- [Ru(NO₃)₂(OH)(H₂O)₃]⁰(aq), octahedral, doublet, ligand bound by 2 O; ligand, in any protonation state: nitrate: B3LYP-D4/C-PCM with 12 explicit outer waters mean bond length from Ru to the ligand's O 2.082 Å, mean bond length from Ru to hydroxide 1.948 Å, mean bond length from Ru to water 2.083 Å, number of hydrogen bonds donated to the outer waters 5, number of hydrogen bonds accepted from the outer waters 6